DFT results

the Bethe-Salpeter equation (on r²SCAN's bands) run on triclinic Ca₂PdV₂O₈ in #2 finished: BSE-calculated electron–hole binding energy of the lowest-lying spin-singlet exciton = 1.509 eV, energy of the first bright exciton relative to the lowest singlet exciton = 997 meV, energy difference ΔE between the first non-dark singlet state and the lowest singlet state = 997 meV, first bright exciton's total oscillator strength = 0.28 per nm³, oscillator strength f of the lowest-energy bright exciton, maximized over light polarization = 0.8 per nm³, energy of the lowest singlet exciton relative to the lowest triplet = 408.1 meV
r2SCAN run on Ni5Al6O14 in P-1 (remark: the magnetic order is undecided) finished: max. atomic moment = 1.64 μB, Js = 0.10 T, E(lowest non-FM order) − E(FM) = -93 meV per magnetic atom
r²SCAN+D4 run on trigonal Ti₂CH₂ (0001) surface in #164 finished: electron work function = 4.09 eV
r2SCAN run on trigonal V₂Mo (101̄0) surface in #164 finished: electron work function = 3.84 eV
r²SCAN+rVV10 run on SbSe in Pbcm finished: magnetization M = 0.00 μ_B/atom
r²SCAN+rVV10 run on tetragonal Ba₅Zr₂Ti₂NbN₁₀ in #75, wavelength: 1550, thickness: 10 finished: a* (redness/greenness) = -3, b* (yellowness/blueness) = -6, chroma in the L*a*b* color space = 6, fraction of incident solar radiation absorbed by a flat surface = 76 %, light transmittance τv of a layer of thickness 10 nm under daylight illumination = 77 %, energy width of the hyperbolic regime = 0.38 eV
PBEsol run on monoclinic Ba₃Al₆Si₂O₁₆ (111̄) surface in #5 (remark: perhaps lowered by a distortion) finished: specific surface energy = 1.16 J/m^2
r²SCAN+rVV10 run on Ba4Bi2Cd2O10(O2) in Amm2 finished: B0 = 102 GPa
r²SCAN+rVV10 run on rhombohedral Ba₃Th₃Au₆Sb₈ in #146 finished: formation energy from the elements = -0.89 eV per atom
PBEsol run on trigonal Sn₃AsTe₂ in #164 finished: modulus of elasticity in shear = 21 GPa, elastic modulus (E) = 55 GPa
Boltzmann equation in PET-MAD, on a structure that the potential relaxed and DFT didn't run on tetragonal ZnGeSi₂C₂N₂ in #115, temperature: 300 finished: coherence (tunnelling) conductivity normalised to total κL at 300 K (BTE, MLIP force constants) = 0.21 %, relative contribution of four-phonon processes to the scattering of heat-carrying modes at 300 K, from the Boltzmann transport equation with a machine-learned potential = 3.2 %, phonon MFP at 50% of cumulative κL at 300 K from the Boltzmann transport equation with an MLIP = 235.0 nm, lattice thermal conductivity κa at 300 K (Boltzmann transport, ML potential) = 101.39 W/m-K, lattice thermal conductivity along the b axis at 300 K from the Boltzmann transport equation with a machine-learning potential = 101.39 W/m-K, lattice thermal conductivity κL in the c direction at 300 K from the phonon BTE with a machine learning interatomic potential = 46.32 W/m-K
HSE06 with spin-orbit coupling run on tetragonal ZnSe in #129 finished: offset of the lowest direct bandgap above the fundamental bandgap (HSE06 hybrid functional with spin–orbit interaction) = 0.00 eV, Eg(HSE06) − Eg(HSE06+SOC) = 0.15 eV
r²SCAN+U run on tetragonal Pb₂TiO₆ in #136 finished: calculated density = 8.06 g/cm3, E_compound − E_competing phases = 41 meV per atom
r²SCAN+U run on Cu3HfTa3O11 in R-3c finished: theoretical E_gap = 2.38 eV
G₀W₀@r²SCAN run on tetragonal BaWS₄ in #88 finished: theoretical minimum direct G0W0 band gap without excitonic effects = 2.90 eV
r2SCAN run on orthorhombic SrAuAl₄ in #63 finished: majority-minus-minority spin polarisation of the current = 0.00 %, smallest principal value of the plasma frequency tensor = 3.43 eV, largest plasma energy ħω_p along any direction = 5.55 eV, ρλ = 18.5 10⁻¹⁶ Ω m², resistivity × electron MFP, best axis = 14.4 10⁻¹⁶ Ω m², resistivity × electron MFP, worst axis = 32.6 10⁻¹⁶ Ω m²
r2SCAN run on rhombohedral KIrO₂ in #166 finished: calculated density = 8.49 g/cm3, E_compound − E_competing phases = 50 meV per atom, cohesive energy Ec = 4.54 eV per atom
r2SCAN run on trigonal Rb₄CaP in #164 finished: B0 = 5 GPa
r²SCAN+rVV10 run on Y4BiSe3 in Pm-3m finished: calculated density = 6.48 g/cm3, E_compound − E_competing phases = 55 meV per atom, cohesive energy Ec = 5.26 eV per atom, density of states at the Fermi level = 0.44 per eV per atom
DD-r²SCANH with spin-orbit coupling run on monoclinic Cs₂CdGeTe₄ in #5 finished: Eg^dir − Eg (DD-r2SCANH) = 0.20 eV
r2SCAN run on NaTaTe2 in P63/mmc finished: formation energy from the elements = -0.63 eV per atom
r2SCAN run on cubic TiRu₂Be in #225 finished: calculated density = 8.48 g/cm3, E_compound − E_competing phases = 168 meV per atom, cohesive energy Ec = 5.70 eV per atom, density of states at the Fermi level = 1.13 per eV per atom
HSE06+D3 run on rhombohedral InGaSe₂ in #160 finished: theoretical E_gap = 1.25 eV
Boltzmann equation in r²SCAN+rVV10 run on Ag3TaTe4 in P-43m, temperature: 300 finished: isotropic average of the lattice thermal conductivity tensor at 300 K (Boltzmann transport, r2SCAN meta-GGA) = 2.17 W/m-K, lattice thermal conductivity along the least conductive direction at 300 K (BTE, r2SCAN) = 2.17 W/m-K, lattice thermal conductivity anisotropy ratio κ_max/κ_min at 300 K (BTE, r2SCAN) = 1.00, mean relative phonon linewidth at 300 K (BTE, r2SCAN) = 2.10 %, fractional contribution of intermode tunnelling to κph at T = 300 K from the phonon Boltzmann equation in r2SCAN = 2.00 %
r2SCAN run on orthorhombic VWN₂ in #57 finished: B0 = 291 GPa
r2SCAN run on orthorhombic SmNiB₄ (021) surface in #65, NSP calculation finished: electron work function = 3.82 eV
r2SCAN run on orthorhombic CaHfO₃ finished: theoretical Kane energy EP of the lowest direct interband transition = 0.59 eV
r2SCAN run on YInAl in P63/mmc, (0001) surface finished: specific surface energy = 1.16 J/m^2
r²SCAN+U run on monoclinic SrPbCu₄O₄ in #13 (remark: with spin-orbit coupling) finished: E_compound − E_competing phases = 43 meV per atom
r2SCAN run on trigonal NaCoMnGeO₆ in #149, temperature: 300 (remark: without scattering by spins) finished: κL along the highest-κ direction at 300 K (r2SCAN, BTE) = 19.59 W/m-K, isotopically pure average lattice thermal conductivity at 300 K (r2SCAN, BTE) = 13.74 W/m-K, r2SCAN phonon thermal conductivity in the a direction at 300 K from Boltzmann transport theory = 19.59 W/m-K, κL along b at 300 K (r2SCAN, phonon BTE) = 19.59 W/m-K, lattice thermal conductivity along the c axis at 300 K (BTE, r2SCAN) = 1.41 W/m-K
r2SCAN run on TaMnCo4 in P3m1 finished: B0 = 191 GPa
r²SCAN with the gap of HSE06, with independent particles run on Ca6CBi2O in Fm-3m finished: film k at 365 nm = 2.18, index of refraction of the film at 365 nm = 3.16